According to DFT-PBEsol, CaScS2 in P4/mmm has a Debye temperature from elastic constants of 515.0 K. At the DFT-PBEsol level, NbRuAl2 in P4/mmm, #123 shows a Debye temperature from elastic constants of 508.0 K. At the DFT-r2SCAN level, PtInSn in F-43m, #216 shows a Debye temperature from elastic constants of 211.6 K. According to DFT-PBEsol, Zr2AuAg in P4mm, #99 has a Debye temperature from elastic constants of 294.4 K.